## NbWSi4 (niobium tungsten silicide), (010)-cut slab, approximately 12 Å in thickness, {001}-oriented with respect to the parent tetragonal axes
r2SCAN results
work function: 4.4 eV

## trigonal Ga2AlBi3 intermetallic (P3m1)
LDA results
remark: doubtful
density of states within about 0.4 eV of the Fermi level: 0.084 states/eV per atom

## monoclinic Li3Zn2SbO6 (C2/m)
LDA results
volume: 9 Å³/atom

## umangite (Cu3Se2), Cl_Se center, 25% Cl doping
MS2 results
density of states within about 0.4 eV of the Fermi level: 0.471 states/eV per atom

## Si2CGe (R3m), (11-20) surface, 8.5 Å film
PBE+D3(BJ) results
work function: 4.6 eV

## InGaZnO4 (R3m), (11-20) surface, 8.3 Å film
PBEsol results
calculated band gap: 1.4 eV
measured: bulk InGaZnO4 (R-3m): band gap 3.5 eV (single crystal)

## monoclinic Cd4S3Se(010) surface (Cm), 8.5 Å thin film
PBE0@PBE results
calculated smallest direct gap: 3.290 eV

## orthorhombic Hf7TiC4N4 (Pmm2)
r2SCAN+rVV10 results
density of states within about 0.4 eV of the Fermi level: 0.180 states/eV per atom

## tetragonal VTaO4 (vanadium tantalum oxide) (I-4m2), (100) surface plane, 7.7 Å thin film
PBEsol results
net magnetic moment: 0.3 μB/atom

## tetragonal Au3In intermetallic (I4/mmm), (100) surface plane, 6.2 Å thin film
PBE+D3(BJ) results
remark: doubtful
density of states within about 0.2 eV of the Fermi level: 0.335 states/eV per atom

## trigonal Pt2SSe3 (P3m1), Cl_Se center (site 1 of 6), 1 in every 18 substituted
optB88-vdW results
density of states within about 0.4 eV of the Fermi level: 0.264 states/eV per atom

## GaAl3N4 (Cm), neutral N vacancy (site 6 of 8), 32-atom cell, from the pure elements
r2SCAN results
remark: doubtful: it includes the strain energy of another functional's geometry
formation energy: 6.0 eV

## monoclinic HfO2, Y_Hf center, 25% Y doping
PBEsol results
remark: doubtful
net spin moment of the cell: 0.009 μB
largest spin moment on one atom: 0.004 μB

## trigonal Gd8O8Se3S (P-3m1)
SevenNet-l3i5 (machine-learned potential) results
elastic constant C44: 55.92 GPa
highest zone-centre vibration of the computed cell: 468.3 cm⁻¹
energy of mixing from Gd2O2Se and Gd2O2S in the P-3m1 structure: 3.321 meV/atom
Poisson's ratio (Hill average): 0.293
longitudinal speed of sound in a polycrystal: 4.713 km/s
transverse speed of sound in a polycrystal: 2.552 km/s

## cubic SrCa intermetallic (Pm-3m)
PBEsol results
calculated band gap: 0.0 eV

## orthorhombic LaScAl2O6 (lanthanum scandium aluminum oxide) (Imm2), (100) surface plane, 10.7 Å thin film
r2SCAN results
remark: doubtful: the cells may differ in a second way, such as a distortion that only some of them made, so their differences needn't come from the stated change
ionization energy: 5.8 eV